amorphous In-Ga-Zn-O (In:Ga:Zn = 2:1:3), O atom (of a hydroxyl; neighbours Zn at 1.89 Å (which has 4 O), Zn at 2.04 Å (5 O), In at 2.30 Å (6 O); H at 0.970 Å; 0.97 Å from the defect) at interstitial H (charge +1; as a hydroxyl; nearest metals Zn at 2.3 Å, Zn at 2.4 Å, Ga at 2.5 Å, In at 2.9 Å and In at 2.9 Å) | LAK with a full core hole on r2SCAN geometries (remark: such values missed their lab check; a learned potential made the glass) | shift of the onset of the O K-edge absorption (relative to the same atom without the defect): 1.81 eV | shift of the centroid of the O K-edge absorption (relative to the same atom without the defect): 1.03 eV
amorphous In-Ga-Zn-O (In:Ga:Zn = 4:1:1), O atom (neighbours Ga at 1.87 Å (which has 4 O), Ga at 1.98 Å (4 O), Zn at 2.05 Å (3 O), In at 2.18 Å (5 O); 2.54 Å from the defect) at an O vacancy (charge 0; the missing O was bonded to 2 In, 1 Ga and 1 Zn; nearest metals Zn at 1.7 Å, Ga at 1.7 Å, In at 2.4 Å, In at 2.4 Å and Ga at 3.3 Å) | LAK with a full core hole on r2SCAN geometries (remark: such values missed their lab check; a learned potential made the glass) | shift of the onset of the O K-edge absorption (relative to the same atom without the defect): -0.41 eV | shift of the centroid of the O K-edge absorption (relative to the same atom without the defect): -0.08 eV
amorphous In-Ga-Zn-O (In:Ga:Zn = 3:2:1), O atom (of a hydroxyl; neighbours Ga at 1.86 Å (which has 4 O), In at 2.19 Å (6 O); H at 0.995 Å; 1.0 Å from the defect) at interstitial H (charge +1; as a hydroxyl; nearest metals Ga at 2.5 Å, In at 2.7 Å, Zn at 2.8 Å, Ga at 3.1 Å and In at 3.1 Å) | r2SCAN with a full core hole (remark: such values missed their lab check; a learned potential made the glass; includes a lasting rearrangement of the glass) | shift of the onset of the O K-edge absorption (relative to the same atom without the defect): 2.13 eV | shift of the centroid of the O K-edge absorption (relative to the same atom without the defect): 1.28 eV
indium gallium oxide (amorphous, 1 In per 5 Ga), O atom (neighbours Ga at 1.86 Å (which has 4 O), Ga at 1.93 Å (5 O), In at 2.06 Å (5 O); 3.76 Å from the defect) at an O vacancy (charge 0; the missing O was bonded to 3 Ga; nearest metals Ga at 1.5 Å, Ga at 1.6 Å, Ga at 2.3 Å, In at 3.5 Å and Ga at 3.7 Å) | r2SCAN with half a core hole (remark: such values missed their lab check; a learned potential made the glass) | shift of the onset of the O K-edge absorption (relative to the same atom without the defect): -0.36 eV | shift of the centroid of the O K-edge absorption (relative to the same atom without the defect): 0.02 eV